Calculated properties

When interstitial K in Mg2TeSe in R3m is calculated with r²SCAN+rVV10 (remark: may include the filling of a band, with the framework broken), the binding energy for single-K insertion is -1.39 eV.